| formula | space group | system | functional | remark | result |
|---|---|---|---|---|---|
| amorphous Si2N2O with 1.7 NH2, 3.4 OH and 3.4 NH per nm² | - | etch step (*NH)2(*O)Si(OH) + H2O(g) → (*NH)(*O)Si(OH)2 + *NH2 (H2O breaking the Si-N back bond, with a neighbouring group of the surface as the proton's relay), at the Si that starts bonded to O at 1.62, O at 1.66, N at 1.70 and N at 1.73 Å, whose 1.73 Å bond breaks, 1.18 nm² cell | r2SCAN+rVV10 | its edge-sharing tetrahedra may be unusually reactive; one patch of a glass that a learned potential made; one site of one small amorphous model; the surface is metastable, as it has a lower form | ΔE_ZPE for forming the product from the separated reactants 0.11 eV |
| dissociation of adsorbed IrH(CO)4 into adsorbed Ir(CO)4 and H on NH-precovered Ir(111) (5.8 NH per nm²) | - | lateral cell area: 1.03 nm² | harmonic transition-state theory on optB88-vdW//rev-vdW-DF2 | the same calculation in rev-vdW-DF2 missed its lab check on clean surfaces' barriers; the layer rearranges into a higher form than its reference, and a lower one may exist; an adsorbed state may be short-lived; may be too fast, as any rise to the separated fragments isn't counted | log10 kf(200 °C) in s⁻¹ 12.3; log10 kf(300 °C) in s⁻¹ 12.5; log10 kf(400 °C) in s⁻¹ 12.7 |
| rutile GeO2 | P42/mnm | Ni on Ge's site, charge -1, spin 1/2, about D2h symmetry, nucleus: Ni with 6 O at 1.88 to 2.00 Å, part of the defect and with the most spin | HSE06 | transition-metal guests' couplings missed their lab check; the orbital term is left out, and may be large | b(⁶¹Ni) (A∥ = a_iso + 2b) -76.8 MHz |
| CoAl | Pm-3m, no. 221 | (111) biaxial tension, equal in-plane strains, zero out-of-plane normal stress | r2SCAN | run without spin, though a magnetic state lies lower at the highest stress | relative volume change at 24% biaxial strain 46.8 % |
| rhombohedral LaAlO3 | - | complex of Si replacing Al and Sr replacing La, in the q = 0 charge state | r2SCAN | such values missed their lab check | O 1s EB(defective) − EB(pristine) in the initial-state picture for an atom 1.5 Å from the defect centre 0.22 eV; O 1s EB(defective) − EB(pristine) in the initial-state picture for an atom 1.6 Å from the defect centre 0.29 eV; O 1s EB(defective) − EB(pristine) in the initial-state picture for an atom 1.7 Å from the defect centre 0.34 eV; initial-state O 1s BE shift vs. pristine bulk (one atom at 3.0 Å from the defect center, lower-valued of 2 distinct environments there) -0.18 eV; O 1s BE shift vs. defect-free bulk in the initial-state approximation (single atom 3.0 Å from the defect centre, higher-valued of 2 environments at this distance) 0.35 eV; O 1s BE(defective) − BE(pristine), initial state only, 2-atom mean for the lower-valued of 2 kinds of site at 3.1 Å from the defect centre -0.09 eV |
| α-TeO2 | P41212 | Er on Te's site, with the pure elements as reservoirs | rev-vdW-DF2 with HSE06 band edges | not converged with the cell's size; the guest's 4f shell is frozen; not checked against measurements | defect formation enthalpy with the Fermi energy at midgap -6.45 eV; ground-state defect charge for EF − EV = Eg/2 -1 e |
| Ni/Si-terminated NiSi(010) slab with H substituted for one of its top-layer Si atoms | - | cell axes b < a < c, H displaced to one side of the vacancy, counting the cost of forming it | BEEF-vdW on rescaled rev-vdW-DF2 geometries | the same calculation in rev-vdW-DF2 missed its lab check on pure metals | substitution energy E_sub, H on Si site, μ_H = ½ μ(H2, gas), μ_Si = μ(bulk Si) 0.53 eV; energy change on moving the impurity to this site from an equivalent site 5.0 Å below the surface -1.07 eV |
| second transition state of HF2⁻-induced Si-N bond cleavage, with NH4⁺ present, in the SiCN cluster model Si(CH3)2(NH2)-NHSiH3 in aqueous solution | - | 3 further explicit waters, etchant at 1 mol/L, its parts already together, associative path; at this point: H transfer | ωB97M-V/SMD//B3LYP-D4 | - | Si-N WBO (bond to leaving group) 0.64; IAO-derived charge of the silicon center 1.62 e; q_IAO(leaving N) -1.03 e |